Computed values

## V2MoAu (P4/mmm), Zn substituting for Au, 1 in 8
vdW-DF3-opt2 results
remark: doubtful: it includes the strain energy of another functional's geometry
ΔE_sub: 0.06 eV

## Ba3Nb2O9Sr (P-3m1), chlorine on the oxygen site (6-fold site), substituted fraction x = 1/18
MACE-MPA-0 (machine-learned potential) results
ΔE_sub: 2.14 eV

## B2CCeCo2 (I4/mmm)
DFT (PBEsol) results
electronic density of states near the Fermi level (within about 0.4 eV): 0.821 states/eV per atom

## CN2Nb2V (P3m1)
r2SCAN meta-GGA results
a: 2.954 Å
lattice parameter c: 16.12 Å

## SrNi3Si2 (P63/mmc), neutral B interstitial, 36-atom cell
r2SCAN meta-GGA results
electronic density of states near the Fermi level (within about 0.4 eV): 0.462 states/eV per atom

## ullmannite-type BiIrTe(001), 13.0 Å thick
HSE06 hybrid DFT results
remark: doubtful: it includes the strain energy of another functional's geometry
E_surf: 0.93 J/m²

## NaCl-type tin selenide, beryllium on the tin site, substituted fraction x = 1/27
SevenNet-0 (machine-learned potential) results
ΔE_sub: -0.07 eV

## ordered W1.5Mo1.5Al (Pmm2)
DFT-LDA results
formation energy: -0.18 eV/atom